First-principles data

scalar-relativistic r²SCAN predicts that an isolated pair of neutral In and La atoms (lowest electronic state found, spin-unrestricted) has an expectation value of S² (2.4 Å apart) of 2.03, an expectation value of S² (2.6 Å apart) of 6.01 and an expectation value of S² (2.8 Å apart) of 6.01.